At the r2SCAN level, SnSeS (No. 10) shows a crystal density of 4.957 g/cm^3, a mean nearest-neighbour distance of 2.460 Å, a cell parameter a of 4.930 Å, a b of 4.103 Å, a unit-cell parameter c of 7.619 Å and a cell angle beta (conventional cell) of 92.81 °.